Simulation summary

formula & symmetry & method & result \\
\hline
YNi2Ge2 & I4/mmm, No. 139 & DFT-r2SCAN & electrons per atom (filled shells, Ge 4p) 3.1; band centre from the Fermi level (filled shells, Ge 4p) -3.62 eV \\
Ba2CuMgFe2F14 & C2/c & r²SCAN+U & electrons per atom (filled shells, F 2p) 5.7; band centre from the valence band top (filled shells, F 2p) -2.63 eV \\
Nd5Co21B4 & P6/mmm, No. 191 & DFT-r2SCAN & electrons per atom (filled shells, Nd 5d) 2.5; band centre from the Fermi level (filled shells, Nd 5d) -2.83 eV; electrons per atom (filled shells, Co 3d) 7.8; band centre from the Fermi level (filled shells, Co 3d) -2.44 eV; electrons per atom (filled shells, B 2p) 2.7; band centre from the Fermi level (filled shells, B 2p) -3.99 eV \\
Nb3Sb2Te5 & I-43m, No. 217 & DFT-r2SCAN & electrons per atom (filled shells, Te 5s) 1.7; band centre from the valence band top (filled shells, Te 5s) -11.45 eV; electrons per atom (filled shells, Te 5p) 4.2; band centre from the valence band top (filled shells, Te 5p) -3.11 eV \\
KScSnBr6 & P-31c & r²SCAN+rVV10 & electrons per atom (filled shells, K 3p) 6.0; band centre from the valence band top (filled shells, K 3p) -12.68 eV; electrons per atom (filled shells, Sc 3d) 1.5; electrons per atom (filled shells, Sn 5s) 2.0; band centre from the valence band top (filled shells, Sn 5s) -4.67 eV; electrons per atom (filled shells, Sn 5p) 1.4 \\
NiNTe & P21/c, No. 14 & r²SCAN+rVV10 & electrons per atom (filled shells, Ni 3d) 8.9; band centre from the Fermi level (filled shells, Ni 3d) -2.05 eV; electrons per atom (filled shells, N 2p) 3.1; band centre from the Fermi level (filled shells, N 2p) -7.47 eV; electrons per atom (filled shells, Te 5s) 1.8; band centre from the Fermi level (filled shells, Te 5s) -11.95 eV \\
LaCuAg2 & C2/c, No. 15 & DFT-r2SCAN & electrons per atom (filled shells, La 5d) 2.5; band centre from the Fermi level (filled shells, La 5d) -2.22 eV; electrons per atom (filled shells, La 4f) 0.2; band centre from the Fermi level (filled shells, La 4f) -2.32 eV; electrons per atom (filled shells, Cu 3d) 9.7; band centre from the Fermi level (filled shells, Cu 3d) -2.98 eV \\
Sc12Ni5Sb & Immm, No. 71 & DFT-r2SCAN & electrons per atom (filled shells, Sb 5p) 4.1; band centre from the Fermi level (filled shells, Sb 5p) -3.52 eV \\
AgAuBr4 & C2/c, No. 15 & r²SCAN+rVV10 & electrons per atom (filled shells, Ag 4d) 9.9; band centre from the valence band top (filled shells, Ag 4d) -2.21 eV; electrons per atom (filled shells, Au 5d) 9.2; band centre from the valence band top (filled shells, Au 5d) -4.36 eV; electrons per atom (filled shells, Br 4p) 5.3; band centre from the valence band top (filled shells, Br 4p) -2.50 eV \\
D023 HfAl3 & I4/mmm, No. 139 & DFT-r2SCAN & electrons per atom (filled shells, Hf 5d) 3.6; band centre from the Fermi level (filled shells, Hf 5d) -2.58 eV; electrons per atom (filled shells, Al 3p) 2.1; band centre from the Fermi level (filled shells, Al 3p) -3.92 eV \\
Y2IrCu3Ga4 & P-4m2, No. 115 & DFT-r2SCAN & electrons per atom (filled shells, Y 4d) 2.0; band centre from the Fermi level (filled shells, Y 4d) -2.52 eV; electrons per atom (filled shells, Ir 5d) 8.1; band centre from the Fermi level (filled shells, Ir 5d) -2.82 eV; electrons per atom (filled shells, Cu 3d) 9.7; band centre from the Fermi level (filled shells, Cu 3d) -3.56 eV \\
KU2(PO4)3 & R-3c, No. 167 & r²SCAN+U & electrons per atom (filled shells, P 3p) 1.0; band centre from the valence band top (filled shells, P 3p) -6.79 eV; electrons per atom (filled shells, O 2p) 4.9; band centre from the valence band top (filled shells, O 2p) -4.48 eV \\